LaH2(111) on a TaRu(101) substrate
functional: r2SCAN+rVV10
work of separation: 2.32 J/m²
shortest nearest-neighbour distance across the interface: 1.74 Å
CPD: -2.05 eV

2L-ZrNBr
functional: r2SCAN+rVV10
remark: this method failed a lab check: normal stiffness
out-of-plane interlayer force constant per unit area: 50.0 GPa/nm

NiSi on SiGe(110)
functional: r2SCAN with HSE06 band edges
Φ_Bn: 0.63 eV
Φ_Bp: 0.40 eV

AlAs(001)/TaPd2 interface
functional: r2SCAN
areal energy density of the interface: 0.62 J/m²

film of a-Dy0.7Ga0.3O1.5 on GaN
functional: r2SCAN with hybrid band edges
remark: a learned potential made the glass; 4f levels left out
hole barrier height: 1.251 eV

Bi substituting for Si at the NiSi(010)/Si(001) interface, areal density 0.84 × 10¹⁴ cm⁻²
functional: r2SCAN
remark: an idealized interface; this method failed its lab check
interfacial segregation energy (Si bulk reference): -0.88 eV
interfacial segregation energy relative to bulk NiSi: -1.77 eV
ΔSBH for electrons (doped − undoped): -0.11 eV

CuInS2(103)/AgAlS2(103) stack
functional: r2SCAN+rVV10 with dielectric-dependent hybrid r2SCAN band edges
remark: not checked against measurements
E_v(CuInS2) - E_v(AgAlS2): 1.28 eV
E_c(CuInS2) - E_c(AgAlS2): -1.37 eV

TiSi on Si(111), with segregated N
functional: r2SCAN with HSE06 band edges
remark: this method failed its lab check
Φ_Bn: 0.44 eV
Φ_Bp: 0.68 eV

S in place of Si at the interface of C49-TiSi2(021) on Si(110), 1.19×10¹⁴ per cm²
functional: HSE06
remark: another sort of site lies lower; the contact is strongly strained; an idealized interface; the same calculation in r2SCAN failed its lab check
interfacial segregation energy (Si bulk reference): -2.40 eV
segregation energy from bulk C49-TiSi2: -1.34 eV
energy change on moving the impurity from the interior of Si to the interior of C49-TiSi2: -1.06 eV

trigonal La2O3(0001) on a CaSb2O6(11-20) substrate
functional: r2SCAN+rVV10
work of separation: 1.76 J/m²
shortest nearest-neighbour distance across the interface: 1.95 Å
interfacial dipole energy: -1.73 eV

cubic CuI(110)/SiO2(110) (I-42d) stack
functional: r2SCAN+rVV10 with HSE06 band edges
E_v(CuI) - E_v(SiO2): 4.27 eV
E_c(CuI) - E_c(SiO2): -1.00 eV

N in place of Si at the interface of CoSi2(110) on Si(110), 0.8×10¹⁴ per cm²
functional: r2SCAN
remark: another sort of site lies lower; the contact is strongly strained; an idealized interface; this method failed its lab check
interfacial segregation energy (Si bulk reference): -0.90 eV
interfacial segregation energy relative to bulk CoSi2: -2.60 eV

TiNiSn(110) on a Ca2Ta2O7(110) substrate
functional: r2SCAN+rVV10
work of separation: 1.06 J/m²
shortest nearest-neighbour distance across the interface: 1.88 Å
interfacial dipole energy: 0.98 eV

Si(111)/WSi2 interface, with interfacial S
functional: r2SCAN with HSE06 band edges
remark: this method failed its lab check
Φ_Bn: 0.38 eV
Φ_Bp: 0.74 eV

SrTl(110) on a Ca3BiN(110) substrate
functional: r2SCAN+rVV10
shortest nearest-neighbour distance across the interface: 2.46 Å
interfacial dipole energy: 1.38 eV

Pd5B2(100) on a KErS2(10-14) substrate
functional: r2SCAN+rVV10
remark: this method failed a lab check: work of separation
work of separation: 1.24 J/m²

P replacing Si at the interface between C49-TiSi2(010) and Si(001), areal density 1.69 × 10¹⁴ cm⁻²
functional: r2SCAN
remark: the contact is strongly strained; an idealized interface; this method failed its lab check
total energy with the impurity replacing Si in the interior of Si minus that with it at the main interface site: 1.68 eV
energy at the substitutional site in the sixth Si atomic layer relative to the main interface site: 1.53 eV
ΔE (substituting for Si in Si atomic layer 3, relative to the main interface site): 1.19 eV
energy on the substitutional site in the first atomic layer of Si relative to the main interface site: 0.79 eV
E(X_Si, first atomic layer of C49-TiSi2) − E(X, main interface site): 0.00 eV
ΔE(X_Si, bulk C49-TiSi2), referenced to the main interface site: 1.05 eV

Fm-3m MgO(100) on P-3m1 BaMg2P2(10-11)
functional: r2SCAN+rVV10
work of separation: 0.51 J/m²
shortest nearest-neighbour distance across the interface: 2.09 Å
interfacial dipole energy: -0.13 eV

Li3NbO4(100)/Cs2S(001) stack
functional: r2SCAN+rVV10 with HSE06 band edges
E_v(Li3NbO4) - E_v(Cs2S): -2.54 eV
E_c(Li3NbO4) - E_c(Cs2S): -0.28 eV

CdZnTe2(100) [zincblende (110)] on a GaSb(110) substrate
functional: r2SCAN+rVV10
work of separation: 1.04 J/m²
smallest atom-to-atom distance between the two slabs: 2.60 Å
dipole at the interface: 0.09 eV

P-4m2 Si3Ge(112) [diamond structure (110)] on Fm-3m PbSe(110)
functional: r2SCAN+rVV10 with HSE06 band edges
E_v(Si3Ge) - E_v(PbSe): 0.26 eV

P63/mmc NiSb(10-11) on Imma Zn2SnO4(001) [spinel (100)]
functional: r2SCAN+rVV10
remark: this method failed a lab check: work of separation
work of separation: 1.45 J/m²

Ta(110) bonded to MoO2(100)
functional: r2SCAN+rVV10
interface spacing: 1.53 Å

film of a-Sr0.6Hf0.4O1.4 on Si
functional: r2SCAN with hybrid band edges
remark: a learned potential made the glass; this method failed its lab check
electron barrier height: 1.389 eV
hole barrier height: 3.064 eV

Fddd TiSi2(010) on Cmc21 Zn2PN3(100)
functional: r2SCAN+rVV10
remark: this method failed a lab check: work of separation
work of separation: 1.87 J/m²

GaSb(110)/YGe interface
functional: r2SCAN with HSE06 band edges
remark: this method failed its lab check
Φ_Bn: 0.35 eV
Φ_Bp: 0.19 eV

AlAs(001)/Zr5Ge3 interface
functional: r2SCAN
areal energy density of the interface: 0.39 J/m²

4H-SiC(000-1)/ScCo interface
functional: r2SCAN
areal energy density of the interface: 2.14 J/m²

Pt2Si(100)/cubic GeTe(100) Schottky contact
functional: r2SCAN+rVV10 with HSE06 band edges
remark: this method failed a lab check: a barrier's change between two metals on one substrate
Φ_Bn: 0.47 eV
Φ_Bp: -0.19 eV

P42/mnm SnO2(110) on F-43m CdSe(110)
functional: r2SCAN+rVV10 with HSE06 band edges
E_v(SnO2) - E_v(CdSe): -2.17 eV
E_c(SnO2) - E_c(CdSe): -0.71 eV

amorphous Be0.9Hf0.1O1.1 on GaN
functional: dielectric-dependent PBE0
remark: a learned potential made the glass
calculated insulator band gap: 7.663 eV

GaAs(001)/Au3Zn interface
functional: r2SCAN with HSE06 band edges
remark: this method failed its lab check
Φ_Bn: 0.82 eV
Φ_Bp: 0.41 eV